{"compound": "RhSnBr5 (rhodium tin bromide)", "space_group": "P2_1, No. 4", "system": "In(Sn) defect", "method": "the study of a defect (r2SCAN+rVV10, against HSE06's band edges)", "defect formation energy at mid-gap under the most favorable growth conditions [eV]": 1.30}